DFT results

crystal  space group  system  method  remark  result
CaCu2Ga4Y  No. 38  -  PBEsol  -  θD from the mean sound velocity 362.7 K
Mo2IrRh  P4/mmm  -  MACE-MPA-0 (machine-learned potential)  -  elastic modulus C44 195.9 GPa; Poisson's ratio (Voigt–Reuss–Hill average) 0.266; vL (polycrystal) 6.305 km s⁻¹; transverse wave speed cT in a polycrystalline solid 3.560 km s⁻¹; θD from the mean sound velocity 479.4 K
AgBrCl  No. 11  +2% uniaxial strain along [010]  GFN1-xTB (tight binding)  doubtful: it relaxed to a cell whose proportions differ from the given one's by over 8%  lowest zone-centre optic mode frequency (negative when imaginary) 26.39 cm^-1
As2Ba4Bi2InTl3  No. 8  -  MACE-MPA-0+D3(BJ) (machine-learned potential)  -  transverse wave speed cT in a polycrystalline solid 1.573 km s⁻¹; θD from the mean sound velocity 157.7 K